Calculated properties

formula; space group; method; result
Sc₁₀Ge₃Sb₃; Amm2, #38; r2SCAN+rVV10; atomic volume 21.3 A^3/atom
Cu8Ga7AlO16; P1; r2SCAN; magnetic moment per atom 0.00 μB/atom